Computed values

## baddeleyite-type HfO₂, zirconium incorporated on the hafnium sublattice paired with aluminum incorporated on the hafnium sublattice, charge 0, spin 1/2, about C1 symmetry, nucleus: Hf with 7 O at 2.04 to 2.29 Å, 2.29 Å from the atom with the most spin
r²SCAN on HSE06 geometries results
remark: a lower, rearranged state exists; the isotropic part lacks core polarization
isotropic component of the ¹⁷⁷Hf hyperfine tensor: -14.2 MHz
axial part (A∥ − A_iso)/2 of the ¹⁷⁷Hf hyperfine tensor: -0.70 MHz

## theta-Al2O3 (C2/m), vacancy of Al next to interstitial H, charge 0, spin 1, on the Al site with 4 O at a mean 1.77 Å, about C1 symmetry, nucleus: Al with 6 O at 1.81 to 1.97 Å, part of the defect, 3.53 Å from the atom with the most spin
r²SCAN on HSE06 geometries results
remark: the isotropic part lacks core polarization
²⁷Al Fermi contact coupling A_iso: -10.7 MHz
b(²⁷Al) = (A∥ − A_iso)/2: 0.31 MHz

## AlRu (Pm3̄m, No. 221), interstitial iodine, another low site, I takes a site of Al and pushes that atom out, I next to 7 Ru and 5 Al, host Al/Ru displaced off the lattice sites, 0.13 Å from the nearest ideal Al site
r²SCAN+rVV10 on rescaled r²SCAN geometries results
remark: not checked against measurements; the lowest interstitial has a host atom off its site, which may take a high barrier to reach; the small cell strains the interstitial, raising its energy
E − E_ref (no ZPE, ref. = most stable site in r2SCAN, with I adjacent to 8 Ru + 5 Al and host Al moved off-lattice): 0.05 eV

## the reaction Mo(N(CH3)2)4* → Mo(N(CH3)2)3* + N(CH3)2* on Mo(110) precovered with 5.7 CH3 per nm², 1.75 nm² cell
RPBE//rev-vdW-DF2 results
remark: any barrier to entering the layer is left out
apparent activation barrier, referenced to the gas-phase reactant: 4.17 eV

## antipolar Pbca phase of HfO₂ with Gd substituted on 12.5% of the cation sites and 3.12% of the O sites vacant for charge compensation, 0% biaxial strain relative to the polar phase's (111) plane, lowest-energy orientation for this phase, one Hf₂₈Gd₄O₆₂ SQS cell
HSE06 on r²SCAN+rVV10 geometries results
remark: not checked against measurements
energy relative to the polar orthorhombic Pca2_1 film: -0.2 meV per formula unit

## wurtzite GaN, manganese incorporated on the gallium sublattice paired with aluminum incorporated on the gallium sublattice, charge 0, spin 2, about Cs symmetry, nucleus: Ga with 4 N at 1.94 to 1.98 Å, 3.16 Å from the atom with the most spin
PBEsol on HSE06 geometries results
⁶⁹Ga quadrupolar coupling constant CQ: 7.71 MHz
spin-up minus spin-down electron count in the atom's Voronoi cell: 0.006 electrons

## zinc blende GeSi, germanium vacancy paired with phosphorus incorporated on the silicon sublattice, ordered compound, not a random alloy, M_tot(q = -1) = 0 μB, M_tot(q = -2) = 1 μB
DD-r²SCAN results
remark: the same atoms are lower as another defect; such values missed their lab check
Franck–Condon shift dFC in charge state -1, from the geometry of charge state -2: 0.16 eV
dimensionless Huang–Rhys coupling constant S for the defect relaxing in charge state -1 from its charge -2 geometry: 11
energy of the effective phonon mode at charge -1, 1D configuration coordinate for the -1/-2 transition: 15 meV
Franck–Condon shift dFC in charge state -2, from the geometry of charge state -1: 0.11 eV
dimensionless Huang–Rhys coupling constant S for the defect relaxing in charge state -2 from its charge -1 geometry: 9.9
energy of the effective phonon mode at charge -2, 1D configuration coordinate for the -1/-2 transition: 11 meV

## Ru(0001) (clean), band of the Ta-N stretch of N bonded to two C and Ta (2 modes per cell) at the reacting site after the step Ta(NMe2)5 → Ta(NMe2)4* + NMe2*, 1.0 nm² surface cell
GGA-PBEsol results
remark: not checked against measurements; another conformer than in r2SCAN+rVV10; the product may have lower forms
out-of-plane IR intensity per cell: 2.3 km/mol

## a Ge dangling bond (backed by three Ge) with added O near the interface of GeO2 on Ge(001), 1.4 Å into the Ge from interface 2
r²SCAN results
remark: one site in one model; shallow levels aren't counted; a lower structure may be missing; the passivant also bonds to other atoms
stable charge state throughout the Ge band gap: -1 e

## amorphous InGaZnO4 of low density (4.75 g/cm³), O atom (neighbours Ga at 1.85 Å (which has 4 O), In at 2.13 Å (6 O), In at 2.21 Å (4 O); 4.09 Å from the defect) at interstitial H (charge 0; as a hydroxyl; nearest metals Ga at 2.4 Å, Zn at 2.6 Å, In at 2.7 Å, Ga at 3.2 Å and Zn at 3.2 Å)
HSE06 on r²SCAN geometries results
remark: not checked against measurements; a learned potential made the glass; it may ionize in a larger cell
¹⁷O Fermi contact term: -61.0 MHz
smallest-magnitude ¹⁷O A-tensor principal component: -53.6 MHz
¹⁷O HFC tensor principal value of intermediate magnitude: -53.8 MHz
¹⁷O hyperfine coupling Azz (largest-magnitude principal value): -75.6 MHz

## gaseous C2N2, name: cyanogen
binary-encounter-Bethe (BEB) theory on G0W0 levels//ωB97X-D3(BJ) results
remark: not checked against measurements
total ionisation cross section σ_ion for 200 eV electrons: 4.94 Å²
total ionisation cross section σ_ion for 500 eV electrons: 3.02 Å²
total ionisation cross section σ_ion for 1000 eV electrons: 1.86 Å²

## amorphous HfO2 on amorphous In2O3, O atom (bonded to 1 H at 0.97 Å and 3 In at 2.11 to 2.35 Å; bonded to the added H; 2.3 Å into the amorphous In2O3 from the interface) at an O vacancy with added NH (charge +5; spin moment 1 μB; 1.3 Å into the amorphous In2O3 from the interface) in a stack
r²SCAN ΔSCF on HSE06 geometries results
remark: atoms' shifts narrowly missed their lab check; one small model of the interface; the mean of any spin-split line; includes a wider rearrangement of the stack; atoms move off their sites; the passivant doesn't stay bonded at the defect
defect-induced shift in the O 1s binding energy of the same atom: 2.41 eV